Calculated properties

Within one-shot HSE06 on r²SCAN+rVV10 orbitals and geometries, a freestanding (112)-oriented tetragonal ZrO2 (P42/nmc) thin film with a thickness of 12 cation layers (pristine surface, indexed using lattice parameters 3.6, 3.6 and 5.2 Å) (remark: this method missed its lab check; the k-mesh can miss a band edge) is found to have an IE from the bulk valence band edge (two-face mean) of 7.80 eV.